[HSE06 on r²SCAN geometries] low-density amorphous InGaZnO4 (4.75 g/cm³), H atom (of a hydroxyl; nearest O at 1.002 and 1.61 Å; its O has Ga at 1.96 Å (which has 3 O), Ga at 2.17 Å (5 O), In at 2.22 Å (5 O)) at an O vacancy holding two H (charge +2; as one H on metal and a hydroxyl; the missing O was bonded to 1 Ga and 2 Zn; nearest metals Ga at 1.8 Å, Zn at 2.5 Å, Zn at 2.8 Å, In at 3.1 Å and Ga at 3.7 Å) (remark: such values missed their lab check, which had only other elements; a learned potential made the glass): nuclear quadrupole coupling constant C_Q of ²H = 0.186 MHz, EFG asymmetry parameter η = 0.02